r2SCAN+rVV10 gives the etch step (*Ge)2(*GeH)GeH + H2O(g) + H2O(g) → (*Ge)(*GeH)GeH(OH) + *GeH + H2O(g) (H2O breaking the Ge-Ge back bond, with a second H2O as the proton's relay) on Ge(100)-(2×1), with one H on each dimer atom (1.28 nm² cell) a length of the new Ge-O bond in the product of 1.79 Å and a length of the new Ge-H bond in the product of 1.54 Å.